First-principles data

With ωB97M-V without VV10//ωB97X-D3(BJ), we obtain for gaseous AlCl2(StBu) (name: (tert-butanethiolato)dichloroaluminium) (remark: not checked against measurements) a static isotropic electronic polarizability α_iso of 18.3 Å^3.